## monoclinic ordered Sn0.125Ge0.75Si0.125 in Cm, #8, antimony incorporated on the germanium sublattice (site 4 of 12), 1 in 36
PBEsol results
density of states within about 0.4 eV of the Fermi level: 0.149 states/eV per atom